ScPb2BiO6 (space group P21/c), (010) surface, 5.8 Å film by N12 => ionization energy 5.0 eV
(100) orthorhombic ordered Cs0.5Li0.5CuBr2 surface (space group No. 23), d_slab = 9.8 Å by HSE06 => ionization energy 6.6 eV
(010) monoclinic AlGa4InSb6 surface (space group No. 8), d_slab = 6.5 Å by r2SCAN => ionization energy 5.2 eV
In2Se5 (space group I4/m), (100) surface, 10.9 Å film by MS0 => ionization energy 6.2 eV
monoclinic Sn4ZrS2Se8 (space group No. 8), two-dimensional crystal, 2L by HSE06+D3(BJ) => ionization energy 6.4 eV
(010) monoclinic BiScSe3 surface (space group No. 11), d_slab = 3.9 Å by r2SCAN => ionization energy 5.9 eV
(100) orthorhombic PtCa2O4 surface (space group No. 55), d_slab = 8.6 Å by PBEsol => ionization energy 4.1 eV
Ga3TeSeS, sheet by r²SCAN+D4 (remark: doubtful) => ionization energy 5.4 eV
(010) monoclinic BiSn2SbSe5 surface (space group No. 8), d_slab = 8.8 Å by PBEsol => ionization energy 4.6 eV
trigonal ZnPbSeTe (space group No. 156), two-dimensional crystal, 1-layer slab by r²SCAN+D3(BJ) (remark: doubtful) => ionization energy 5.8 eV
CoAuF6, Vac_F[0] (site 2 of 3) in a sheet, 32-atom host supercell by HSEsol (remark: doubtful) => ionization energy 8.2 eV
(11-20) trigonal ordered Hg0.25Zn0.75S0.25Te0.75 surface (space group No. 156), d_slab = 8.5 Å by HSE12s => ionization energy 5.8 eV